KScO2 (R-3m) | r2SCAN+rVV10 | density 3.57 g cm⁻³ | energy above the convex hull of competing phases -126 meV atom⁻¹ | atomization energy per atom 5.79 eV per atom [experiment: density 3.46 g/cm³ (α-NaFeO2 type, powder)]
Sc4N3H (R-3m) | r²SCAN | density 4.01 g cm⁻³ | atomization energy per atom 5.83 eV per atom | electronic density of states at the Fermi level N(EF) 0.187 per eV per atom
Mg2Pd (Pnma) | r²SCAN | density 4.90 g cm⁻³ | energy above the convex hull of competing phases 12 meV atom⁻¹ | atomization energy per atom 3.02 eV per atom | electronic density of states at the Fermi level N(EF) 0.34 per eV per atom
Pb2HfO4 (P21/c) | r²SCAN | density 8.54 g cm⁻³ | energy above the convex hull of competing phases 55 meV atom⁻¹ | atomization energy per atom 5.62 eV per atom
YZrNbN3 (P3m1) | GGA-PBEsol | density 7.29 g cm⁻³ | electronic density of states at the Fermi level N(EF) 0.31 per eV per atom
WTcIr2 (Pmm2) | r²SCAN | density 19.11 g cm⁻³ | atomization energy per atom 7.47 eV per atom | electronic density of states at the Fermi level N(EF) 0.455 per eV per atom
CaZnNF (P4/nmm) | r²SCAN | density 4.53 g cm⁻³ | energy above the convex hull of competing phases 177 meV atom⁻¹ | atomization energy per atom 4.06 eV per atom
MgTi2O2(PO4)2 (P2_1/c) | r2SCAN+rVV10 | density 3.31 g cm⁻³ | energy above the convex hull of competing phases -8 meV atom⁻¹ | atomization energy per atom 6.12 eV per atom
GeSi2O6 (P2_1/c) | r²SCAN | density 3.19 g cm⁻³ | energy above the convex hull of competing phases 27 meV atom⁻¹ | atomization energy per atom 5.96 eV per atom
AgBiS2 (R-3m) | r²SCAN | density 7.11 g cm⁻³ | energy above the convex hull of competing phases 8 meV atom⁻¹ | atomization energy per atom 3.08 eV per atom [experiment: AgBiS2 (matildite, P-3m1): density 6.9 g/cm³ (specific gravity of mineral)]
ScSbO3 (R-3) | r2SCAN+D4 | density 4.41 g cm⁻³ | energy above the convex hull of competing phases 47 meV atom⁻¹
K2ThO3 (C2/m) | r²SCAN | density 5.33 g cm⁻³ | energy above the convex hull of competing phases -85 meV atom⁻¹ | atomization energy per atom 5.51 eV per atom [experiment: K2ThO3 (monoclinic, Li2TiO3 type, C2/c): density 5.4 g/cm³ (experimental density)]
LaRu2P2 (I4/mmm) | GGA-PBEsol | density 7.85 g cm⁻³ | electronic density of states at the Fermi level N(EF) 0.48 per eV per atom
ZrBrCl (P-6m2) | vdW-DF-cx | density 5.00 g cm⁻³ | energy above the convex hull of competing phases 10 meV atom⁻¹
(CF4)(ClF3) (Cm) | rev-vdW-DF2 | density 2.17 g cm⁻³ | energy above the convex hull of competing phases 21 meV atom⁻¹
ThIrAl (P-62m) | r²SCAN | density 12.10 g cm⁻³ | energy above the convex hull of competing phases -71 meV atom⁻¹ | atomization energy per atom 6.58 eV per atom | electronic density of states at the Fermi level N(EF) 0.52 per eV per atom
ErNb3C4 (P2/c) | r²SCAN | density 8.53 g cm⁻³ | energy above the convex hull of competing phases 10 meV atom⁻¹ | electronic density of states at the Fermi level N(EF) 0.32 per eV per atom
KPbLaCl6 (P-6) | r2SCAN+rVV10 | density 4.35 g cm⁻³ | energy above the convex hull of competing phases -5 meV atom⁻¹ | atomization energy per atom 4.09 eV per atom
rock-salt KBr (Fm-3m) | optB86b-vdW | density 2.80 g cm⁻³ [experiment: density 2.75 g/cm³ (NaCl type, 293 K, X-ray)]
Sc2Cr3Si4 (Pnma) | GGA-PBEsol | density 4.83 g cm⁻³ | electronic density of states at the Fermi level N(EF) 0.40 per eV per atom
CsGaO2 (C2/c) | r²SCAN | density 4.49 g cm⁻³
Rh3Be2 (I4/mmm) | r²SCAN | density 9.66 g cm⁻³ | energy above the convex hull of competing phases 18 meV atom⁻¹ | electronic density of states at the Fermi level N(EF) 0.83 per eV per atom
YTiO3Br (C2/m) | r²SCAN | density 4.65 g cm⁻³ | energy above the convex hull of competing phases -5 meV atom⁻¹ | atomization energy per atom 6.39 eV per atom
Y2Re3Ir (P6_3/mmc) | r²SCAN | density 14.01 g cm⁻³ | atomization energy per atom 6.76 eV per atom | electronic density of states at the Fermi level N(EF) 0.529 per eV per atom
BaCa(CO3)2 (R-3) | GGA-PBEsol | density 3.52 g cm⁻³ [experiment: BaCa(CO3)2 (barytocalcite, P21/m): density 3.65 g/cm³]
CsNaHfF6 (P6_3mc) | r2SCAN+rVV10 | density 4.22 g cm⁻³ | energy above the convex hull of competing phases 72 meV atom⁻¹ | atomization energy per atom 5.20 eV per atom
TlSbTe2 (P6_3/mmc) | r²SCAN | density 6.94 g cm⁻³ | energy above the convex hull of competing phases 26 meV atom⁻¹ | atomization energy per atom 2.52 eV per atom | electronic density of states at the Fermi level N(EF) 0.01 per eV per atom [experiment: TlSbTe2 (R-3m): density 7.26 g/cm³]
Rb2Au3Zn3 (P3m1) | r2SCAN+rVV10 | density 7.38 g cm⁻³ | energy above the convex hull of competing phases 35 meV atom⁻¹ | atomization energy per atom 2.48 eV per atom | electronic density of states at the Fermi level N(EF) 0.27 per eV per atom
TlAlW2O8 (P-3m1) | r²SCAN | density 6.07 g cm⁻³ | energy above the convex hull of competing phases 18 meV atom⁻¹ | atomization energy per atom 6.06 eV per atom
TiSiO4 (I-4) | r²SCAN | density 1.95 g cm⁻³ | energy above the convex hull of competing phases 85 meV atom⁻¹ | atomization energy per atom 6.54 eV per atom
Ba2PbHfO6 (Fm-3m) | r²SCAN | density 8.31 g cm⁻³ | atomization energy per atom 5.82 eV per atom
KNaNb2O6 (Cm) | r²SCAN | density 4.49 g cm⁻³ | atomization energy per atom 5.93 eV per atom [experiment: K0.5Na0.5NbO3 (alloy, Amm2): density 4.46 g/cm³ (hot-pressed, dense ceramic)]